{"formula": "GaCuKF6", "sg": "C2", "xc": "SCAN0", "calculated band gap Eg [eV]": 6.6}
{"formula": "AuRu3Hf8", "sg": "P4/mmm", "xc": "DFT-PBEsol", "remark": "without LO-TO splitting", "highest-frequency Γ mode without LO–TO splitting [cm^-1]": 184}
{"formula": "GdZn2", "sg": "Fd-3m", "case": "under uniaxial strain of +2% in the [110] direction, other dimensions fixed", "xc": "DFT-PBEsol", "net magnetic moment μ [μB/atom]": 0.0}
{"formula": "Bi4SnS7", "sg": "Cm", "case": "uniaxially strained by -4.5% along [100]", "xc": "WC", "harmonic average of the effective mass of holes over crystal directions [m_e]": 0.311}
{"formula": "Ba4AsI5", "sg": "Immm", "xc": "DFT (LDA)", "remark": "doubtful: it includes the strain energy of another functional's geometry", "formation enthalpy [eV per atom]": -1.9}
{"formula": "Ba3WO6 (tribarium tungstate)", "sg": "Fm-3m", "xc": "DFT-PBEsol", "formation enthalpy [eV per atom]": -2.6}
{"formula": "Ir3FeHf2", "sg": "Cmmm", "xc": "N12", "average DOS within approximately ±0.2 eV of the Fermi level [states/eV per atom]": 0.745, "degree of spin polarisation around EF [%]": -34.29, "maximum local spin moment [Bohr magnetons]": 1.854}
{"formula": "B2 RuV", "case": "at 12 GPa", "xc": "HISS", "calculated band gap Eg [eV]": 0.0, "experimental value": "RuV (CsCl type, Pm-3m) at ambient pressure: band gap = 0 eV (a metal, no gap)"}